formula & system & method & remark & result \\
\hline
amorphous InGaZnO4 quenched at 270 K/ps & O atom (bonded to 3 In; 2.89 Å from the defect) at an O vacancy holding one H (charge +1; as H on metal; the missing O was bonded to 2 In and 2 Zn; nearest metals Zn at 1.7 Å, Zn at 2.0 Å, In at 2.1 Å, In at 3.0 Å and In at 3.5 Å) & r²SCAN & such values missed their lab check; a learned potential made the glass & ¹⁷O quadrupolar coupling constant C_Q 6.71 MHz; asymmetry parameter of the nuclear quadrupole interaction 0.54 \\
amorphous mixed oxide of indium, gallium and zinc in the atomic proportions 2:1:1 & O atom (bonded to 2 In and 1 Ga at 1.82 to 2.17 Å), defect-free, quenched sample 7 & HSE06 on r²SCAN geometries & such values missed their lab check; a learned potential made the glass & ¹⁷O quadrupolar coupling constant C_Q 5.08 MHz \\
In-Ga-O in the amorphous phase (In:Ga at. ratio 2:1) & O atom (bonded to 3 In; 3.78 Å from the defect) at an O vacancy holding one H (charge +1; as H on metal; the missing O was bonded to 3 In and 1 Ga; nearest metals In at 2.1 Å, Ga at 2.1 Å, In at 2.4 Å, In at 2.6 Å and In at 3.3 Å) & HSE06 on r²SCAN geometries & such values missed their lab check; a learned potential made the glass & ¹⁷O quadrupolar coupling constant C_Q -3.44 MHz \\
amorphous mixed oxide of indium, gallium and zinc in the atomic proportions 2:3:1 & O atom (bonded to 3 In and 1 Zn at 2.08 to 2.19 Å), defect-free, quenched sample 1 & r²SCAN & such values missed their lab check; a learned potential made the glass & ¹⁷O quadrupolar coupling constant C_Q 3.15 MHz; asymmetry parameter of the nuclear quadrupole interaction 0.33 \\
amorphous mixed oxide of indium, gallium and zinc in the atomic proportions 2:1:2 & O atom (bonded to 1 In and 3 Zn; 2.58 Å from the defect) at interstitial H (charge -1; as H on metal; nearest metals Zn at 1.5 Å, Zn at 1.9 Å, Zn at 2.3 Å, In at 2.7 Å and Zn at 3.3 Å) & r²SCAN & such values missed their lab check; a learned potential made the glass; usually not the lowest form at this charge; includes a lasting rearrangement of the glass & ¹⁷O quadrupolar coupling constant C_Q -2.96 MHz; asymmetry parameter of the nuclear quadrupole interaction 0.52 \\
amorphous mixed oxide of indium, gallium and zinc in the atomic proportions 3:1:2 & O atom (bonded to 3 In and 1 Zn; 3.09 Å from the defect) at interstitial H (charge -1; as H on metal; nearest metals Ga at 1.6 Å, In at 2.2 Å, Zn at 3.2 Å, Zn at 3.3 Å and Zn at 3.3 Å) & r²SCAN & such values missed their lab check; a learned potential made the glass; usually not the lowest form at this charge; the sign means little, as η is near 1 & ¹⁷O quadrupolar coupling constant C_Q 1.60 MHz; asymmetry parameter of the nuclear quadrupole interaction 0.94 \\
amorphous mixed oxide of indium, gallium and zinc in the atomic proportions 2:2:1 & O atom (bonded to 1 In and 2 Ga; 1.77 Å from the defect) at interstitial H (charge -1; as a hydroxyl; nearest metals Ga at 2.3 Å, In at 2.4 Å, In at 2.4 Å, Zn at 2.5 Å and Ga at 2.5 Å) & r²SCAN & such values missed their lab check; a learned potential made the glass; it may ionize in a larger cell; metals trap two of the electrons, and in HSE06 such forms are almost never as stable as charge +1 & ¹⁷O quadrupolar coupling constant C_Q 4.96 MHz; asymmetry parameter of the nuclear quadrupole interaction 0.54 \\
amorphous mixed oxide of indium, gallium and zinc in the atomic proportions 1:2:1 & O atom (bonded to 1 In and 2 Ga at 1.83 to 2.32 Å), defect-free, quenched sample 4 & LAK on r²SCAN geometries & such values missed their lab check; a learned potential made the glass & ¹⁷O quadrupolar coupling constant C_Q 6.00 MHz \\
amorphous mixed oxide of indium, gallium and zinc in the atomic proportions 1:1:2 & O atom (bonded to 2 Ga and 1 Zn at 1.83 to 1.93 Å), defect-free, quenched sample 5 & HSE06 on r²SCAN geometries & such values missed their lab check; a learned potential made the glass & ¹⁷O quadrupolar coupling constant C_Q 4.91 MHz \\
amorphous mixed oxide of indium, gallium and zinc in the atomic proportions 4:2:3 & O atom (bonded to 1 In and 3 Zn; 3.87 Å from the defect) at interstitial H (charge +1; as a hydroxyl; nearest metals Zn at 2.4 Å, Zn at 2.5 Å, Zn at 2.6 Å, In at 2.8 Å and In at 3.6 Å) & LAK on r²SCAN geometries & such values missed their lab check; a learned potential made the glass; includes a lasting rearrangement of the glass & ¹⁷O quadrupolar coupling constant C_Q 2.84 MHz \\
In-Zn-O in the amorphous phase (In:Zn at. ratio 1:3) & O atom (of a hydroxyl; neighbours Zn at 1.98 Å (which has 4 O), Zn at 2.05 Å (4 O), Zn at 2.21 Å (4 O); H at 0.969 Å; 0.97 Å from the defect) at interstitial H (charge +1; as a hydroxyl; nearest metals Zn at 2.4 Å, Zn at 2.4 Å, Zn at 2.5 Å, Zn at 2.9 Å and Zn at 2.9 Å) & HSE06 on r²SCAN geometries & such values missed their lab check; a learned potential made the glass & ¹⁷O quadrupolar coupling constant C_Q -6.03 MHz; asymmetry parameter of the nuclear quadrupole interaction 0.67 \\
amorphous mixed oxide of indium, gallium and zinc in the atomic proportions 5:1:3 & O atom (bonded to 2 In and 1 Zn; to 2 In and 2 Zn without the defect; 3.71 Å from the defect) at interstitial H (charge -1; as a hydroxyl; nearest metals In at 2.5 Å, In at 2.6 Å, In at 2.6 Å, In at 2.7 Å and Zn at 3.4 Å) & r²SCAN & such values missed their lab check; a learned potential made the glass; it may ionize in a larger cell; metals trap two of the electrons, and in HSE06 such forms are almost never as stable as charge +1; includes a lasting rearrangement of the glass & ¹⁷O quadrupolar coupling constant C_Q 3.64 MHz; asymmetry parameter of the nuclear quadrupole interaction 0.62 \\
amorphous In-Zn oxide (In:Zn = 1:5) & O atom (bonded to 3 In and 1 Zn; 3.91 Å from the defect) at interstitial H (charge -1; as a hydroxyl; nearest metals Zn at 2.3 Å, Zn at 2.3 Å, In at 2.5 Å, Zn at 2.6 Å and Zn at 2.6 Å) & r²SCAN & such values missed their lab check; a learned potential made the glass; it may ionize in a larger cell; metals trap two of the electrons, and in HSE06 such forms are almost never as stable as charge +1; includes a lasting rearrangement of the glass & ¹⁷O quadrupolar coupling constant C_Q 3.42 MHz; asymmetry parameter of the nuclear quadrupole interaction 0.60 \\
In-Zn-O in the amorphous phase (In:Zn at. ratio 5:1) & O atom (bonded to 1 In and 2 Zn at 1.93 to 2.07 Å), defect-free, quenched sample 2 & HSE06 on r²SCAN geometries & such values missed their lab check; a learned potential made the glass & ¹⁷O quadrupolar coupling constant C_Q 3.58 MHz \\
In-Zn-O in the amorphous phase (In:Zn at. ratio 2:1) & O atom (bonded to 4 In; 2.88 Å from the defect) at an O vacancy (charge 0; the missing O was bonded to 3 In; nearest metals In at 1.7 Å, In at 1.8 Å, In at 2.8 Å, In at 3.3 Å and In at 3.7 Å) & HSE06 on r²SCAN geometries & such values missed their lab check; a learned potential made the glass & ¹⁷O quadrupolar coupling constant C_Q -1.25 MHz \\
amorphous Ga2O3 & O atom (bonded to 3 Ga; 2.65 Å from the defect) at interstitial H (charge -1; as H on metal; nearest metals Ga at 1.6 Å, Ga at 2.0 Å, Ga at 2.7 Å, Ga at 2.8 Å and Ga at 3.2 Å) & LAK on r²SCAN geometries & such values missed their lab check; a learned potential made the glass; usually not the lowest form at this charge & ¹⁷O quadrupolar coupling constant C_Q 5.14 MHz \\
In-Zn-O in the amorphous phase (In:Zn at. ratio 1:1) & O atom (bonded to 2 In and 2 Zn at 1.99 to 2.24 Å), defect-free, quenched sample 2 & r²SCAN with semicore states & such values missed their lab check; a learned potential made the glass & ¹⁷O quadrupolar coupling constant C_Q -1.50 MHz \\
amorphous mixed oxide of indium, gallium and zinc in the atomic proportions 10:1:1 & O atom (bonded to 3 In and 1 Ga; 3.03 Å from the defect) at an O vacancy (charge 0; the missing O was bonded to 2 In and 1 Ga; nearest metals In at 1.7 Å, In at 1.8 Å, Ga at 2.2 Å, In at 3.6 Å and Zn at 3.8 Å) & HSE06 on r²SCAN geometries & such values missed their lab check; a learned potential made the glass; it may ionize in a larger cell & ¹⁷O quadrupolar coupling constant C_Q -2.32 MHz \\
amorphous mixed oxide of indium, gallium and zinc in the atomic proportions 3:2:1 & O atom (bonded to 3 In at 2.06 to 2.11 Å), defect-free, quenched sample 2 & r²SCAN with semicore states & such values missed their lab check; a learned potential made the glass & ¹⁷O quadrupolar coupling constant C_Q 5.02 MHz \\
amorphous mixed oxide of indium, gallium and zinc in the atomic proportions 5:1:6 & O atom (bonded to 1 In, 1 Ga and 2 Zn; 3.50 Å from the defect) at an O vacancy (charge +2; the missing O was bonded to 1 In and 3 Zn; nearest metals Zn at 2.0 Å, In at 2.3 Å, Zn at 2.4 Å, Zn at 2.5 Å and In at 3.6 Å) & LAK on r²SCAN geometries & such values missed their lab check; a learned potential made the glass & ¹⁷O quadrupolar coupling constant C_Q -3.31 MHz \\
amorphous In-Ga-Zn oxide (In:Ga:Zn = 3:1:1) & O atom (neighbours Zn at 1.95 Å (which has 4 O), In at 2.08 Å (4 O), In at 2.20 Å (6 O), Zn at 2.22 Å (5 O); 2.69 Å from the defect) at an O vacancy holding one H (charge +1; as H on metal; the missing O was bonded to 1 In and 3 Zn; nearest metals In at 2.0 Å, Zn at 2.1 Å, Zn at 2.2 Å, Zn at 2.7 Å and Zn at 3.2 Å) & LAK on r²SCAN geometries & such values missed their lab check; a learned potential made the glass & ¹⁷O quadrupolar coupling constant C_Q 4.78 MHz; asymmetry parameter of the nuclear quadrupole interaction 0.23 \\
amorphous In-Ga-Zn oxide (In:Ga:Zn = 4:1:1) & O atom (bonded to 3 In and 1 Zn at 2.01 to 2.23 Å), defect-free, quenched sample 3 & LAK on r²SCAN geometries & such values missed their lab check; a learned potential made the glass & ¹⁷O quadrupolar coupling constant C_Q 3.13 MHz \\
amorphous In-Ga-Zn oxide (In:Ga:Zn = 1:3:6) & O atom (bonded to 1 Ga and 2 Zn at 1.83 to 1.96 Å), defect-free, quenched sample 2 & r²SCAN with semicore states & such values missed their lab check; a learned potential made the glass & ¹⁷O quadrupolar coupling constant C_Q 3.59 MHz \\
amorphous mixed oxide of indium, gallium and zinc in the atomic proportions 1:3:2 & O atom (bonded to 2 Ga and 2 Zn; 2.77 Å from the defect) at interstitial H (charge -1; as H on metal; nearest metals Zn at 1.6 Å, Ga at 2.2 Å, Zn at 2.7 Å, Ga at 2.9 Å and In at 3.0 Å) & HSE06 on r²SCAN geometries & such values missed their lab check; a learned potential made the glass; usually not the lowest form at this charge & ¹⁷O quadrupolar coupling constant C_Q 2.89 MHz \\
In-Ga-O in the amorphous phase (In:Ga at. ratio 1:1) & O atom (bonded to 4 In; 3.03 Å from the defect) at an O vacancy (charge 0; the missing O was bonded to 3 In and 1 Ga; nearest metals Ga at 1.8 Å, In at 1.8 Å, In at 2.2 Å, In at 2.5 Å and Ga at 3.3 Å) & HSE06 on r²SCAN geometries & such values missed their lab check; a learned potential made the glass & ¹⁷O quadrupolar coupling constant C_Q 4.90 MHz \\
amorphous In2O3 & O atom (bonded to 4 In; 3.29 Å from the defect) at an O vacancy holding one H (charge +1; as H on metal; the missing O was bonded to 4 In; nearest metals In at 1.8 Å, In at 2.6 Å, In at 2.6 Å, In at 3.6 Å and In at 3.6 Å) & LAK on r²SCAN geometries & such values missed their lab check; a learned potential made the glass; includes a lasting rearrangement of the glass & ¹⁷O quadrupolar coupling constant C_Q 2.04 MHz \\